First-principles data

GGA-PBEsol gives the (100) surface of ordered Hg0.2Zn0.8Te in Imm2, orthorhombic (4.3 Å film) a CBM depth below vacuum of 3.30 eV.
DFT-LDA predicts that the (001) surface of CsZnBr3 in C2/m, monoclinic (11.6 Å film) has a CBM depth below vacuum of 2.12 eV.